According to rev-vdW-DF2//PBE0-D3(BJ), the gas-phase reaction Rh(acac)(cod) → Rh(CH3)(cod) + CH3C(O)CHCO (acac: acetylacetonate, cod: 1,5-cyclooctadiene) (remark: not checked against measurements) has a molar enthalpy of reaction at 298 K of 286.4 kJ mol⁻¹. At the PBE0-D3(BJ) level, the gas-phase reaction Mo(N(CH3)2)4 → Mo(N(CH3)2)3 + N(CH3)2 (remark: not checked against measurements) shows a molar enthalpy of reaction at 298 K of 272.7 kJ mol⁻¹ and an entropy of reaction at 298 K and 1 bar of 219 J/(mol K). According to optB88-vdW//PBE0-D3(BJ), the gas-phase reaction Al(C2H5)2Cl → AlH(C2H5)Cl + C2H4 (remark: the same calculation in ωB97M-V missed its lab check) has a molar enthalpy of reaction at 298 K of 114.4 kJ mol⁻¹. According to ωB97M(2)//PBE0-D3(BJ), the gas-phase reaction TiI4 + H2O → TiI3(OH) + HI (remark: not checked against measurements) has a reaction enthalpy change, ΔH_rxn (298 K) of 24.3 kJ mol⁻¹. According to r2SCAN-D4//PBE0-D3(BJ), the gas-phase reaction AlHCl2 → AlCl + HCl (remark: the same calculation in ωB97M-V missed its lab check) has a molar enthalpy of reaction at 298 K of 233.3 kJ mol⁻¹. According to RPBE//PBE0-D3(BJ), the gas-phase reaction W((CH3)3CN)2(N(CH3)2)2 → W((CH3)3CN)(N(CH3)2)2 + (CH3)3CN (remark: not checked against measurements; a species has a lower, rearranged form) has a molar enthalpy of reaction at 298 K of 471.0 kJ mol⁻¹. According to ωB97M(2)//PBE0-D3(BJ), the gas-phase reaction Se(NEtMe)2 → SeH(NEtMe) + MeN=CHMe (remark: not checked against measurements) has a reaction enthalpy change, ΔH_rxn (298 K) of 35.3 kJ mol⁻¹. At the PBE0-D3(BJ) level, the gas-phase reaction MoF4 + H2 → MoHF3 + HF (remark: not checked against measurements) shows a reaction enthalpy change, ΔH_rxn (298 K) of 60.1 kJ mol⁻¹ and an entropy of reaction at 298 K and 1 bar of 22 J/(mol K). At the r2SCAN+rVV10//PBE0-D3(BJ) level, the gas-phase reaction AlH2(CH3CH(CH3)O) → AlH2 + CH3CH(CH3)O (remark: not checked against measurements) shows a molar enthalpy of reaction at 298 K of 462.7 kJ mol⁻¹. According to PW6B95-D3(BJ)//ωB97X-D3(BJ), the gas-phase protolysis Ru(C2H5)Cp(CO)2 + N2H4 → Ru(NH2NH)(C2H5)(CO)2 + CpH (remark: the same calculation in ωB97M-V missed its lab check on transition metals' reaction enthalpies) has an enthalpy change from reactants to products at 298 K of 136.6 kJ mol⁻¹. According to r2SCAN-D4//ωB97X-D3(BJ), the gas-phase silylation SiH(CH3)3 + Si2H6 → CH3SiH(CH3)SiH3 + SiH3CH3 (remark: not checked against measurements) has an enthalpy change from reactants to products at 298 K of 7.2 kJ mol⁻¹. According to r2SCAN-D4//ωB97X-D3(BJ), the gas-phase reaction HN(CH3)2 + cyclo[OSiH2OSiH2OSiH2] → CH3N(CH3)SiH2OSiH2OSiH2OH (second reactant: a molecular model of a siloxane ring of three Si; surface modeled: silica) (remark: not checked against measurements) has an enthalpy change from reactants to products at 298 K of 9.4 kJ mol⁻¹. According to rev-vdW-DF2//PBE0-D3(BJ), the gas-phase reaction Al(CH2CHCH2)(N(CH3)2)2 → Al(N(CH3)2)2 + CH2CHCH2 (remark: not checked against measurements) has a molar enthalpy of reaction at 298 K of 257.9 kJ mol⁻¹. According to RPBE//PBE0-D3(BJ), the gas-phase reaction Al(Me-amd)Cl2 → AlCl2 + Me-amd (Me-amd: N,N'-dimethylacetamidinate) (remark: not checked against measurements) has a molar enthalpy of reaction at 298 K of 435.2 kJ mol⁻¹. At the ωB97M-V//PBE0-D3(BJ) level, the gas-phase reaction Si(NEtMe)4 + H2S → Si(NEtMe)3(SH) + HNEtMe (remark: not checked against measurements) shows a reaction enthalpy change, ΔH_rxn (298 K) of 7.4 kJ mol⁻¹, a ΔG (298 K, 1 bar) of -6 kJ mol⁻¹, a ΔG (500 K, 1 bar) of -16 kJ mol⁻¹ and a ΔG (700 K, 1 bar) of -25 kJ mol⁻¹. At the ωB97M-V//PBE0-D3(BJ) level, the gas-phase reaction InMe2Cl + H2O → InMe2(OH) + HCl (remark: not checked against measurements) shows a reaction enthalpy change, ΔH_rxn (298 K) of 93.9 kJ mol⁻¹, a ΔG (298 K, 1 bar) of 94 kJ mol⁻¹, a ΔG (500 K, 1 bar) of 93 kJ mol⁻¹ and a ΔG (700 K, 1 bar) of 92 kJ mol⁻¹. At the ωB97M(2)//PBE0-D3(BJ) level, the gas-phase reaction SnCl3(NHEt) → SnCl3(NH2) + C2H4 (remark: not checked against measurements) shows a reaction enthalpy change, ΔH_rxn (298 K) of 71.3 kJ mol⁻¹. At the CCSD(T)//ωB97X-D3(BJ) level, the gas-phase silylation reaction AlH(CH3)2 + Si2H6 → AlH(SiH3)(CH3) + SiH3CH3 (remark: not checked against measurements) shows an enthalpy change from reactants to products at 298 K of 0.9 kJ mol⁻¹. According to r2SCAN+rVV10//PBE0-D3(BJ), the gas-phase reaction CH3C(CH3)NCCH → CH3C(CH2)NCCH + H has a molar enthalpy of reaction at 298 K of 332.7 kJ mol⁻¹. According to ωB97M-V//PBE0-D3(BJ), the gas-phase reaction GeMe3(nPr) → GeHMe3 + propene (remark: not checked against measurements) has a reaction enthalpy change, ΔH_rxn (298 K) of 105.1 kJ mol⁻¹, a ΔG (298 K, 1 bar) of 57 kJ mol⁻¹, a ΔG (500 K, 1 bar) of 22 kJ mol⁻¹ and a ΔG (700 K, 1 bar) of -12 kJ mol⁻¹. According to optB88-vdW//PBE0-D3(BJ), the gas-phase reaction Si(CH3)3(N(C(CH3)(NCH3))(CH3)) → Si(CH2)(CH3)(N(C(CH3)(NCH3))(CH3)) + CH4 (remark: not checked against measurements) has a molar enthalpy of reaction at 298 K of 156.3 kJ mol⁻¹. At the PBE0-D3(BJ) level, the gas-phase reaction PH2(OiPr) → PH + iPrOH (remark: not checked against measurements) shows a reaction enthalpy change, ΔH_rxn (298 K) of 212.6 kJ mol⁻¹ and an entropy of reaction at 298 K and 1 bar of 154 J/(mol K). According to PBE0-D3(BJ), the gas-phase reaction SiCl3OC(CH3)(CHC(CH3)(O)) → CH3C(O)CHCCH2 + SiCl3OH (remark: not checked against measurements) has a molar enthalpy of reaction at 298 K of 142.2 kJ mol⁻¹ and an entropy of reaction at 298 K and 1 bar of 206 J/(mol K). According to PBE0-D3(BJ), the gas-phase reaction Ge2H6 + H2O → GeH3(OH) + GeH4 (remark: not checked against measurements) has a reaction enthalpy change, ΔH_rxn (298 K) of 21.4 kJ mol⁻¹ and an entropy of reaction at 298 K and 1 bar of 2 J/(mol K). According to r2SCAN-D4//ωB97X-D3(BJ), the gas-phase reaction between IrCl(CO)3 and SiH2 yielding the insertion product Ir(SiH2Cl)(CO)3 (remark: the same calculation in ωB97M-V missed its lab check on transition metals' reaction enthalpies) has an enthalpy change from reactants to products at 298 K of -307.8 kJ mol⁻¹. At the CCSD(T)//ωB97X-D3(BJ) level, the gas-phase oxidative addition of NH3 to Ru(CH2CHCHCH2)(CO)2 to form RuH(CH2CHCHCH2)(NH2)(CO)2 (remark: the same calculation in ωB97M-V missed its lab check on transition metals' reaction enthalpies; a species has a lower, rearranged form) shows an enthalpy change from reactants to products at 298 K of 30.6 kJ mol⁻¹. According to PBE0-D3(BJ), the gas-phase reaction GaH2(vinyl) → GaH3 + C2H2 (remark: not checked against measurements) has a reaction enthalpy change, ΔH_rxn (298 K) of 191.5 kJ mol⁻¹ and an entropy of reaction at 298 K and 1 bar of 121 J/(mol K). According to CCSD(T)//PBE0-D3(BJ), the gas-phase reaction HfCl3(NiPr2) → HfHCl3 + iPrN=CMe2 (remark: not checked against measurements) has a reaction enthalpy change, ΔH_rxn (298 K) of 221.1 kJ mol⁻¹. At the PBE0-D3(BJ) level, the gas-phase reaction Ni(EtCp)2 → Ni(EtCp)(CH3) + cyclo[C(CH2)CHCHCHCH] (remark: not checked against measurements) shows a molar enthalpy of reaction at 298 K of 259.9 kJ mol⁻¹ and an entropy of reaction at 298 K and 1 bar of 200 J/(mol K). According to PBE0-D3(BJ)//ωB97X-D3(BJ), the gas-phase oxidative addition MoHCp(CO)2 + SiH4 → MoH2(SiH3)Cp(CO)2 (remark: the same calculation in ωB97M-V missed its lab check on transition metals' reaction enthalpies; the bond is only partly broken in the product) has an enthalpy change from reactants to products at 298 K of -155.8 kJ mol⁻¹. According to r2SCAN-D4//PBE0-D3(BJ), the gas-phase reaction SiO → O + Si (remark: not checked against measurements) has a molar enthalpy of reaction at 298 K of 780.6 kJ mol⁻¹. According to PW6B95-D3(BJ)//ωB97X-D3(BJ), the vapor-phase conversion of WCl5 and CH3 into WCl4 and CH3Cl by an abstraction mechanism (remark: the same calculation in ωB97M-V missed its lab check on transition metals' reaction enthalpies; strong spin-orbit coupling is left out) has an enthalpy change from reactants to products at 298 K of -94.0 kJ mol⁻¹.